At the hybrid DFT (HSE06) level, an In substitutional on Ti (In(Ti)) in TiAl2 in #65 (on 1 of 12 sublattice sites) shows a density of states within about 0.4 eV of the Fermi level of 0.363 states/eV per atom. According to hybrid DFT (HSE06), a Cl substitutional on Te (Cl(Te)) in ScPd5Te in #123 (on 1 of 4 sublattice sites) has a density of states within about 0.4 eV of the Fermi level of 0.277 states/eV per atom. At the DFT-PBEsol level, a Zn substitutional on Ni (Zn(Ni)) in SrNi4Cu8 in #12 (on 1 of 8 sublattice sites) shows a density of states within about 0.4 eV of the Fermi level of 0.575 states/eV per atom. At the DFT-PBEsol level, a neutral Fr monovacancy (V(Fr)) in Fr2HgF6 in #225 (simulation box of 36 atoms) (remark: doubtful: the average over energy may be far from the value at the Fermi level itself, and can even change the other way) shows a density of states within about 0.4 eV of the Fermi level of 0.633 states/eV per atom. At the rMGGAC level, a neutral Ir-on-In antisite in Sr2Ir2InSi in P4mm (24-atom cell) (remark: doubtful: the average over energy may be far from the value at the Fermi level itself, and can even change the other way) shows a density of states within about 0.4 eV of the Fermi level of 0.402 states/eV per atom. At the hybrid DFT (HSE06) level, Cu3Zn in I4/mmm shows a density of states within about 0.4 eV of the Fermi level of 0.217 states/eV per atom. At the DFT (r2SCAN) level, Zr4RuAlC2 in #187 shows a density of states within about 0.4 eV of the Fermi level of 0.520 states/eV per atom. According to HSE03, Ta7PbW8 in #12 (near configuration) has a density of states within about 0.4 eV of the Fermi level of 0.518 states/eV per atom. According to vdW-DF-C09, a neutral Y-on-La antisite defect (Y(La)) in LaYAsSb in #160 (simulation box of 28 atoms) has a density of states within about 0.4 eV of the Fermi level of 0.176 states/eV per atom. According to r²SCAN+SOC, a neutral Ge-on-Au antisite defect (Ge(Au)) in CaAuAl4Ge2 in #166 (simulation box of 32 atoms) has a density of states within about 0.4 eV of the Fermi level of 0.128 states/eV per atom. At the hybrid DFT (HSE06) level, Hf5Te4 in #87 shows a density of states within about 0.4 eV of the Fermi level of 0.434 states/eV per atom. According to DFT (r2SCAN), Zr10FeSb5 in #5 has a density of states within about 0.4 eV of the Fermi level of 0.738 states/eV per atom, a spin polarisation near the Fermi level of -3.24 % and a largest spin moment on one atom of 2.814 μB.